DFT results

| Crystal | Space group | System | Method | Median group speed of heat-carrying modes in the direction of best heat conduction [km/s] | Median lifetime of phonons carrying heat along the best-conducting direction [ps] |
|---|---|---|---|---|---|
| tetragonal La2Ag2O2TeSe | P4mm | at 300 K | r2SCAN meta-GGA | 1.7 | 1.1 |